Q: What does MVS give for Y3ZnAl2 [P4/mmm]?
A: The density of electronic states g(E) within roughly 0.4 eV on either side of the Fermi level is 0.430 states/eV per atom.

Task: estimate the HSE06 hybrid DFT result for Mg4TeSeS10 [P-1].
Answer: density of electronic states g(E) within roughly 0.4 eV on either side of the Fermi level 0.147 states/eV per atom

Task: estimate the r²SCAN+rVV10 result for an aluminum-for-silicon substitution (AlSi) in epsilon-FeSi-type nickel monosilicide (on 1 of 16 sublattice sites) (remark: doubtful: the average over energy may be far from the value at the Fermi level itself, and can even change the other way).
Answer: density of electronic states g(E) within roughly 0.4 eV on either side of the Fermi level 0.302 states/eV per atom

Task: estimate the r2SCAN meta-GGA result for a neutral Co vacancy (site 3 of 3) in Y2FeCo3Si4 [P-4m2] (40-atom cell).
Answer: density of electronic states g(E) within roughly 0.4 eV on either side of the Fermi level 0.519 states/eV per atom

Q: What does r2SCAN meta-GGA give for neutral ruthenium on the zirconium site (RuZr) (8-fold site) in Zr3Ru4Ga [R-3m] (32-atom simulation cell)?
A: The density of electronic states g(E) within roughly 0.4 eV on either side of the Fermi level is 0.459 states/eV per atom.

Q: What does mBEEF give for a neutral Rh-on-Ge antisite in Mg2RhAl4Ge2 [C2/m] (36-atom cell)?
A: The density of electronic states g(E) within roughly 0.4 eV on either side of the Fermi level is 0.219 states/eV per atom.

Task: estimate the r²SCAN+rVV10 result for neutral sulfur on the platinum site (SPt) in PtSTe [C2/m] (36-atom simulation cell).
Answer: density of electronic states g(E) within roughly 0.4 eV on either side of the Fermi level 0.256 states/eV per atom

Q: What does r²SCAN-L give for MgCu3O4 [Pm-3m]?
A: The density of electronic states g(E) within roughly 0.4 eV on either side of the Fermi level is 0.556 states/eV per atom.

Task: estimate the TM result for a neutral Mg vacancy (12-fold site) in Mg6ZnIn2 [P-62m] (27-atom cell).
Answer: density of electronic states g(E) within roughly 0.4 eV on either side of the Fermi level 0.414 states/eV per atom

Task: estimate the r²SCAN+SOC result for a neutral Sc vacancy in ScRu2Ga2 [P4/mbm] (30-atom cell).
Answer: density of electronic states g(E) within roughly 0.4 eV on either side of the Fermi level 0.414 states/eV per atom

Task: estimate the HSEsol result for Pd substituting for Ni in Hf2ZrNi [P4/mmm] (1 in 8).
Answer: density of electronic states g(E) within roughly 0.4 eV on either side of the Fermi level 0.721 states/eV per atom

Q: What does r2SCAN meta-GGA give for a neutral missing palladium atom (VPd) in Sc4PdGa3 [Pmm2] (32-atom simulation cell)?
A: The density of electronic states g(E) within roughly 0.4 eV on either side of the Fermi level is 0.757 states/eV per atom.